According to PBE+D3(BJ), 1T-PtSSe has a unit cell dimension a of 3.679 angstrom, a unit-cell parameter c of 4.710 angstrom, a theoretical density of 9.210 g/cm³, an average nearest-neighbor distance of 2.452 angstrom and a mean interlayer distance of 4.710 angstrom. According to LDA, 2H-lanthanum(II) bromide has a density of states within about 0.2 eV of the Fermi energy of 1.423 states/eV per atom. At the r2SCAN+rVV10 level, a 2D form of rhombohedral Sb₂SeTe₂ (space group R3m, #160) (1 layer) (remark: doubtful) shows an E_vac − E_CBM of 4.03 eV. At the SevenNet-l3i5 (machine-learned potential) level, tetragonal K₂WBr₂Cl₄ (space group I4/mmm, #139) shows a formation energy from the elements of -1.31 eV per atom. At the PBE level, the (110) surface of zinc-blende GaSb (space group F-43m) (6.6 Å film) shows an E_surf of 0.48 J/m². At the PBE level, rutile-type tungsten(IV) oxide shows a density of states within about 0.2 eV of the Fermi energy of 0.245 states/eV per atom. At the LDA level, the point defect Ti_{Ta} in rhombohedral Li₂TaNbO₆ (space group R3, #146) (1 in 4) (remark: doubtful: it includes the strain energy of another functional's geometry) shows a substitution energy E_sub of 2.54 eV. At the PBEsol level, the (100) surface of SnSiO4 (space group Pmn21) (8.9 Å film) shows an E_vac − E_VBM of 6.41 eV. At the PBEsol level, the point defect Al_{Co} (next to 3 Co, 4 Ge, 3 Ru and 1 Si) in trigonal Ru₂Co₅Ge₂Si₂ (space group P3m1, #156) (6.67% Al) shows a unit cell dimension a of 3.954 angstrom, a unit-cell parameter c of 10.12 angstrom, an average nearest-neighbor distance at the 11-coordinate dopant site of 2.543 angstrom and a relative change in mean atomic volume of 1.043 %. According to r2SCAN, monoclinic carborundum(100) surface (space group C2/m, #12) (10.0 Å film) has a calculated smallest direct gap of 1.446 eV. As measured, bulk SiC (3C, F-43m) has a smallest direct gap of 6.0 eV (298 K). At the PBEsol level, Ti substituting for Hf (next to 2 C and 4 N) in Hf2CN (space group P-1) (1 in 16) shows a substitution energy E_sub of 0.52 eV. At the PBEsol level, InGaPAs (space group Cm) shows an average distance from As to its 4 nearest neighbors of 2.540 angstrom. At the PBE level, NiAs-type lanthanum monoiodide(11-20) surface (4.0 Å film) (remark: doubtful: the cell's symmetry or starting geometry may have kept it from a lower structure) shows a density of states within about 0.2 eV of the Fermi energy of 2.356 states/eV per atom. According to MACE-MPA-0 (machine-learned potential), trigonal Si₂CGe(11-20) surface (space group P3m1, #156) (8.7 Å film) has an E_surf of 0.66 J/m². According to PBEsol, Sb substituting for Hf (site 2 of 4) in Hf6CN5 (space group P2/m) (16.7% Sb) has a density of states within about 0.4 eV of the Fermi energy of 0.271 states/eV per atom. According to PBE, the (11-20) surface of Pb2SSe (space group R-3m) (8.6 Å film) has an E_vac − E_VBM of 4.69 eV. At the LDA level, a sheet of Zn3CdCl8 (space group R-3m) (2 layers) shows a calculated band-gap energy of 4.36 eV. At the PBEsol level, a neutral O vacancy (site 2 of 6) in HfZr3O8 (space group Pmm2) (24-atom cell, from the pure elements) shows an E_form of 5.98 eV. According to PBE0, rhombohedral LaScAlGaO₆ (space group R3, #146) has a calculated band-gap energy of 7.21 eV. According to r2SCAN, the neutral point defect Sb_{Bi} in kyawthuite (bismuth antimonate) (36-atom cell, from the pure elements) has an E_form of -0.08 eV. At the PBEsol0 level, monoclinic Y₆TaNbO₁₄ (space group C2/m, #12) shows a calculated band-gap energy of 5.24 eV. According to PBEsol, a neutral Al vacancy (next to 6 Al, 1 Cd and 3 Cu) in Cu3CdAl8 (space group Cmmm) (24-atom cell) has a density of states within about 0.4 eV of the Fermi energy of 0.315 states/eV per atom. According to PBEsol, diamond-cubic germanium(111) surface (space group Fd-3m, #227) (13.3 Å film, hydrogen-capped) has an E_vac − E_CBM of 4.24 eV. At the PBEsol level, the neutral point defect Sᵢ in monoclinic CdZn₃S₃Se (space group Cm, #8) (32-atom cell) shows a maximum change in position of a host atom of 0.904 angstrom. According to PBE, the (010) surface of ZrTiSi4 (space group Amm2) (7.2 Å film) has a workfunction of 4.34 eV. At the PBE level, the point defect La_{Sr} in tetragonal SrCaTi₂O₆ (space group I-42m, #121) (1 in 4) (remark: doubtful) shows a net spin magnetisation per cell of 0.341 μB and a maximum local spin moment of 0.031 μB. At the LDA level, the point defect Zr_{Lu} in cubic LuIn₃ (space group Pm-3m, #221) (1 in 8) shows a density of states within about 0.4 eV of the Fermi energy of 0.374 states/eV per atom. At the r2SCAN level, the point defect Bi_{Te} (next to 2 Ga) in orthorhombic AlGaS₂Te (space group Imm2, #44) (1 in 6) shows a unit cell dimension a of 7.088 angstrom, a b lattice parameter of 7.178 angstrom, a unit-cell parameter c of 10.18 angstrom, an average nearest-neighbor distance at the 2-coordinate dopant site of 2.706 angstrom and a relative change in mean atomic volume of 0.295 %. According to PW91, the point defect P_{Se} in a sheet of HfSeTe (under +2.4% of biaxial strain in its plane, 8.33% P) (remark: doubtful) has a workfunction of 5.49 eV. According to optB88-vdW, the neutral point defect Pt_{Ir} in rhombohedral IrPt (space group R-3m, #166) (32-atom cell, Ir-rich) (remark: doubtful: it includes the strain energy of another functional's geometry) has an E_form of -0.28 eV. At the PBEsol level, cubic Al₃GaP₄ (space group P-43m, #215) shows an effective mass of electrons of 0.40 m0. According to PBEsol, a (001)-oriented film of tungsten silicide (about 8 Å thick, with As for the outermost Si) has a density of states within about 0.2 eV of the Fermi energy of 0.725 states/eV per atom.